Calculated properties

1. TiVN2 (R-3m): r2SCAN volumetric elastic modulus 271 GPa, modulus of elasticity in shear 194 GPa, E 469 GPa